Simulation summary

HSE06 hybrid DFT gives a pair made of a substitutional gallium impurity at the silicon site and a substitutional phosphorus impurity at the silicon site in low quartz (SiO2) (charge +1, spin 1/2, about C1 symmetry, nucleus: Ga with 4 O at 1.75 to 1.92 Å, part of the defect, 1.92 Å from the atom with the most spin) (remark: HSE06, which gave the structure, may spread the hole too far; the isotropic part lacks core polarization) an isotropic ⁶⁹Ga hyperfine coupling a of -82.2 MHz and an axial ⁶⁹Ga hyperfine coupling b (A∥ = a + 2b) of 1.45 MHz.

r²SCAN on HSE06 geometries gives a pair made of a substitutional gallium impurity at the hafnium site and a substitutional yttrium impurity at the hafnium site in HfZrO4 in Pc (polar orthorhombic phase, Hf and Zr in alternate (001) planes, charge -1, spin 1/2, about C1 symmetry, nucleus: Ga with 6 O at 1.95 to 2.10 Å, part of the defect, 1.95 Å from the atom with the most spin) (remark: a lower, rearranged state exists; the isotropic part lacks core polarization; in a test radical the isotropic part was over 25% off the all-electron value) an isotropic ⁶⁹Ga hyperfine coupling a of -101 MHz and an axial ⁶⁹Ga hyperfine coupling b (A∥ = a + 2b) of -1.00 MHz.

PBEsol on HSE06 geometries predicts that a pair made of a substitutional oxygen impurity at the arsenic site and a substitutional sulfur impurity at the arsenic site in zinc blende GaAs (charge +1, spin 1/2, about Cs symmetry, nucleus: Ga with 2 As at 2.48 Å and 1 S at 2.50 Å, with the most spin) (remark: this charge is never the stable one; the isotropic part lacks core polarization) has an isotropic ⁶⁹Ga hyperfine coupling a of 2034 MHz and an axial ⁶⁹Ga hyperfine coupling b (A∥ = a + 2b) of 60.9 MHz.

HSE06 hybrid DFT gives a pair made of a substitutional lithium impurity at the gallium site and a substitutional silicon impurity at the gallium site in wurtzite GaN in P6_3mc (charge 0, spin 1/2, about Cs symmetry, nucleus: Ga with 4 N at 1.93 to 1.95 Å, 1.94 Å from the atom with the most spin) (remark: the isotropic part lacks core polarization) an isotropic ⁶⁹Ga hyperfine coupling a of -95.3 MHz and an axial ⁶⁹Ga hyperfine coupling b (A∥ = a + 2b) of -0.83 MHz.

HSE06 hybrid DFT gives a pair made of a substitutional nitrogen impurity at the phosphorus site and a substitutional oxygen impurity at the phosphorus site in cubic GaP (charge 0, spin 1/2, about Cs symmetry, nucleus: Ga with 1 N at 2.02 Å and 3 P at 2.38 to 2.40 Å, 3.35 Å from the atom with the most spin) (remark: the isotropic part lacks core polarization) an isotropic ⁶⁹Ga hyperfine coupling a of 95.1 MHz and an axial ⁶⁹Ga hyperfine coupling b (A∥ = a + 2b) of 4.80 MHz.

r²SCAN on HSE06 geometries gives a pair made of a substitutional gallium impurity at the magnesium site and a substitutional gallium impurity at the magnesium site in periclase (MgO) (charge +1, spin 1/2, about C2v symmetry, nucleus: Ga with 6 O at 2.07 to 2.27 Å, part of the defect and with the most spin) (remark: this charge is never the stable one; the isotropic part lacks core polarization; in a test radical the isotropic part was over 25% off the all-electron value) an isotropic ⁶⁹Ga hyperfine coupling a of 7484 MHz and an axial ⁶⁹Ga hyperfine coupling b (A∥ = a + 2b) of 5.37 MHz.

PBEsol on HSE06 geometries gives a substitutional rhenium impurity at the gallium site in monoclinic Ga2O3 (charge +2, spin 1, on the Ga site with 6 O at a mean 2.00 Å, about C1 symmetry, nucleus: Ga with 4 O at 1.82 to 1.87 Å, 3.4 Å from the atom with the most spin) (remark: the isotropic part lacks core polarization) an isotropic ⁶⁹Ga hyperfine coupling a of 37.4 MHz and an axial ⁶⁹Ga hyperfine coupling b (A∥ = a + 2b) of 2.12 MHz.

HSE06 hybrid DFT predicts that a substitutional gallium impurity at the germanium site in rutile GeO2 in P4_2/mnm (charge 0, spin 1/2, about Cs symmetry, nucleus: Ga with 6 O at 1.88 to 2.06 Å, part of the defect, 2.06 Å from the atom with the most spin) (remark: the isotropic part lacks core polarization) has an isotropic ⁶⁹Ga hyperfine coupling a of -33.2 MHz and an axial ⁶⁹Ga hyperfine coupling b (A∥ = a + 2b) of -0.51 MHz.